| Crystal | Case | Method | Remark | Result |
|---|---|---|---|---|
| Ru(EtCp)2 + O3 thermal ALD of Ru on an Ru(0001) substrate | doses: 10 Pa for 2 s then 100 Pa for 10 s, with 5 s purges | a mean-field microkinetic model on optB88-vdW//rev-vdW-DF2 (worse than guessing on published processes) | this model missed its lab check; the model has no sink for the precursor's carbon, so any that stays limits growth; no growth of Ru, with solid RuO2 favoured; that may be false, as this functional puts deposition too far uphill | net Ru growth per cycle (100 °C) 0.00 atoms/nm²; net Ru growth per cycle (200 °C) 0.00 atoms/nm² |
| thermal ALD of RuSi on Ru/Si-terminated CsCl-type RuSi(110) from Ru(EtCp)2, then SiHCl3, then H2 | doses: 10 Pa for 2 s then 100 Pa for 10 s then 100 Pa for 10 s, with 5 s purges | a mean-field microkinetic model on rev-vdW-DF2 (worse than guessing on published processes) | this model missed its lab check; growth from the precursor alone may be false; the model has no sink for the precursor's carbon, so any that stays limits growth; some by-products' volatility is assumed; no growth of RuSi, with solid C favoured; that may be false, as this functional puts deposition too far uphill; the amount may depend on the film's assumed reach; not yet steady | net Ru growth per cycle (300 °C) 0.00 atoms/nm²; net Si growth per cycle (300 °C) 0.0063 atoms/nm² |